DFT results

Task: estimate the optB88-vdW result for alunite (KAl<sub>3</sub>(SO<sub>4</sub>)<sub>2</sub>(OH)<sub>6</sub>).
Answer: formation energy -1.98 eV/atom
Experimentally, it has a formation enthalpy of -5169.7 kJ/mol (298.15 K).